First-principles data

MnPd$_4$ in I4/m was studied in r²SCAN, where its D$_{calc}$ equals 10.69 g/cm3, its energy relative to the most stable decomposition products equals 9 meV per atom, its cohesive energy of the solid equals 4.22 eV/atom and its density of states at the Fermi energy equals 0.97 per eV per atom.
Within r²SCAN, Pd$_5$B$_2$ in C2/c is found to have a D$_{calc}$ of 10.56 g/cm3, an energy relative to the most stable decomposition products of 8 meV per atom, a cohesive energy of the solid of 4.95 eV/atom and a density of states at the Fermi energy of 0.31 per eV per atom. As measured, Pd5B2 (C2/c) has a density of 10.684 g/cm³ (X-ray).
AgCd$_2$AlSe$_4$ in I$\bar{4}$2m was studied in r2SCAN+rVV10, where its D$_{calc}$ equals 5.33 g/cm3, its energy relative to the most stable decomposition products equals -1 meV per atom and its cohesive energy of the solid equals 3.26 eV/atom.
NaPaO3 in Pnma was studied in r2SCAN+rVV10, where its D$_{calc}$ equals 7.02 g/cm3, its energy relative to the most stable decomposition products equals 24 meV per atom and its cohesive energy of the solid equals 6.64 eV/atom.
Within r²SCAN, CaYZn$_{10}$ in Pmmm is found to have a D$_{calc}$ of 6.46 g/cm3, an energy relative to the most stable decomposition products of -5 meV per atom, a cohesive energy of the solid of 2.05 eV/atom and a density of states at the Fermi energy of 0.30 per eV per atom.
Within r2SCAN+rVV10, Y$_2$ReAl$_3$ in R$\bar{3}$m is found to have a D$_{calc}$ of 6.40 g/cm3, an energy relative to the most stable decomposition products of 49 meV per atom, a cohesive energy of the solid of 5.10 eV/atom and a density of states at the Fermi energy of 0.59 per eV per atom.
Within GGA-PBEsol, Fe$_6$Si$_2$B in P$\bar{6}$2m is found to have a D$_{calc}$ of 7.16 g/cm3, an energy relative to the most stable decomposition products of 39 meV per atom and a density of states at the Fermi energy of 0.61 per eV per atom.
Ag$_5$Sn$_2$ in C2/c was studied in r²SCAN, where its D$_{calc}$ equals 9.52 g/cm3, its energy relative to the most stable decomposition products equals 62 meV per atom, its cohesive energy of the solid equals 2.92 eV/atom and its density of states at the Fermi energy equals 0.28 per eV per atom.
Within r²SCAN, Y7Al24MoO48 in C2 is found to have a D$_{calc}$ of 4.16 g/cm3, an energy relative to the most stable decomposition products of 59 meV per atom and a cohesive energy of the solid of 6.58 eV/atom.
Within r²SCAN, Ti$_{15}$OsS$_{32}$ in Cm is found to have a D$_{calc}$ of 3.41 g/cm3, an energy relative to the most stable decomposition products of 42 meV per atom and a cohesive energy of the solid of 5.00 eV/atom.
Within r²SCAN, NdMnIrSi$_2$ in I$\bar{4}$m2 is found to have a D$_{calc}$ of 8.70 g/cm3, an energy relative to the most stable decomposition products of -43 meV per atom and a density of states at the Fermi energy of 0.31 per eV per atom.
rock-salt ZrN in Fm$\bar{3}$m was studied in r²SCAN, where its D$_{calc}$ equals 7.25 g/cm3, its energy relative to the most stable decomposition products equals 16 meV per atom, its cohesive energy of the solid equals 7.18 eV/atom and its density of states at the Fermi energy equals 0.32 per eV per atom. As measured, it has a density of 7.32 g/cm³ (cubic, 293 K) and a cohesive energy of 7.48 eV per atom (NaCl type).
Ag$_2$CdSiTe$_3$Se in P1 was studied in r²SCAN, where its D$_{calc}$ equals 5.65 g/cm3, its energy relative to the most stable decomposition products equals 28 meV per atom and its cohesive energy of the solid equals 2.88 eV/atom.
Within r2SCAN+rVV10, Ge2SbTe4 in C2/m is found to have a D$_{calc}$ of 6.12 g/cm3, an energy relative to the most stable decomposition products of 87 meV per atom, a cohesive energy of the solid of 3.00 eV/atom and a density of states at the Fermi energy of 0.36 per eV per atom. In experiments on Ge2SbTe4 (amorphous), the density is 5.9 g/cm³ (film, X-ray reflectometry).
Within r2SCAN+rVV10, CrZr3Se8 in R-3m is found to have a D$_{calc}$ of 5.31 g/cm3, an energy relative to the most stable decomposition products of 72 meV per atom, a cohesive energy of the solid of 4.90 eV/atom and a density of states at the Fermi energy of 0.37 per eV per atom.
Within r²SCAN, Hf$_3$SnO$_8$ in P2 is found to have a D$_{calc}$ of 8.91 g/cm3, an energy relative to the most stable decomposition products of 37 meV per atom and a cohesive energy of the solid of 7.05 eV/atom.